DFT results

crystal & case & theory & shortest bond from adsorbate Cl to surface Rh [Å] & longest Cl-Si bond length within the adsorbate [Å] \\
\hline
SiCl4 adsorbed on Si-terminated MnP-type RhSi(011) (axes b < a < c) precovered with 20.2 Rh per nm² & 1.58 nm² cell & rev-vdW-DF2 & 2.45 & 2.08 \\